crystal	symmetry	method	volume per atom [Å³ per atom]
InNbMg2	P4/mmm	DFT (PBEsol)	19.2
Ge2Y2S5	P-3m1	BEEF-vdW	24.3